DFT results

| formula | symmetry | functional | direction-averaged hole mass mh (harmonic mean) [m_e] |
|---|---|---|---|
| Zn3SeTe2 | I-4m2 | mBJ | 0.329 |